Y8Si3Ge5O28 [P1]; SevenNet-0+D3(BJ) (machine-learned potential); bulk modulus: 140 GPa
Pd3Ag2Sn [Cmmm]; GGA-PBEsol; density of states within about 0.2 eV of the Fermi level: 0.259 states/eV per atom; shear modulus (Hill average): 50.84 GPa; Young's modulus (Hill average): 137.2 GPa; Poisson's ratio (Hill average): 0.350; longitudinal speed of sound in a polycrystal: 4.420 km/s; transverse speed of sound in a polycrystal: 2.124 km/s
Ta5VCr2 [I4/mmm]; GGA-PBEsol; density: 14.21 g/cm³; mean distance to the nearest neighbour: 2.694 Å; lattice constant a: 4.413 Å; lattice constant c: 12.72 Å; mean distance from V to its 8 nearest neighbours: 2.771 Å; mean distance from Ta to its 8 nearest neighbours: 2.730 Å
(010) Sc5SnTe5 surface [C2/m], 8.7 Å film; r²SCAN; density of states within about 0.2 eV of the Fermi level: 0.391 states/eV per atom
(101) BaScAu surface [P4/nmm], 12.1 Å film; HSE03+SOC (remark: doubtful: it includes the strain energy of another functional's geometry); surface energy: 0.77 J/m²
LiCaSb [Pnma], (001) surface, 16.4 Å film; GGA-PBEsol; ionization potential: 2.68 eV
WPt14Pd [P4/mmm], neutral W-on-Pt antisite (site 2 of 5), 32-atom cell; r²SCAN; mean outward shift of the defect site's first shell of neighbours: -0.062 Å; largest shift of a host atom: 0.071 Å
Mg2Ir2Si [P4/mbm]; GGA-PBEsol; lowest optical phonon at the zone centre (negative if imaginary): 76.79 cm⁻¹
Hf2AgCu [P4mm], Vac_{Cu}^0, 32-atom cell; r2SCAN+SOC; density of states within about 0.4 eV of the Fermi level: 0.510 states/eV per atom
La2Hf3O9 [I23], Vac_{Hf}^0, 28-atom cell, from the pure elements; r²SCAN; formation energy: 15.48 eV
(100) Tl5Br4I surface [C2/m], 13.5 Å film; AM05; surface energy: 0.16 J/m²
ScMnCo2C [P2/m], Rh_{Co}, 1 in 12; GGA-PBEsol; lattice constant a: 3.833 Å; lattice constant b: 3.780 Å; lattice constant c: 3.815 Å; mean distance from the doped site to its 2 nearest neighbours: 2.025 Å; change in volume per atom: 1.450 %